Computed values

| Compound | Space group | System | Theory | Result |
|---|---|---|---|---|
| Sn2GeSi | Pm | Sb substituting for Sn (site 4 of 6), 1 in 12 | vdW-DF3-opt1 | D(E) averaged from about 0.4 eV below to about 0.4 eV above EF 0.179 states/eV per atom |
| orthorhombic Tl₂HgSe₂ | Pbam | - | PBEsol | ΔEf -0.23 eV per atom |
| Ti3CAsN | P-3m1 | - | PBEsol+DMFT | maximum long-time d-shell magnetic moment in the paramagnetic phase 0.081 Bohr magnetons; largest instantaneous d-electron local moment 1.550 Bohr magnetons |
| rhombohedral Zn₈BS₉ | R3m | two solute atoms far from each other | CHGNet 0.3.0 (machine-learned potential) | pair interaction energy E_int (negative values indicate attraction) -0.067 eV |
| Hf3TiS4Se4 | Cm | sheet, 1 layer | r²SCAN+D3(BJ) | electron affinity 5.45 eV |
| W5Sn | Cmmm | - | PBEsol | ΔEf 0.30 eV per atom |
| Sr3BeN2O | P4/mmm | - | r2SCAN | CBM effective mass 0.32 mₑ |
| In3Al3PAs5 | P1 | neutral In vacancy (site 3 of 3), 36-atom cell | r2SCAN | mean radial displacement of the defect's first coordination shell (positive outward) -0.310 angstrom; maximum atomic displacement in the host lattice 0.477 angstrom |